Simulation summary

Task: estimate the r2SCAN result for MoNb3O6 (R3, no. 146) (+0.5% biaxial strain parallel to (0001)).
Answer: perpendicular strain ε⊥ along the (0001) normal -0.459 %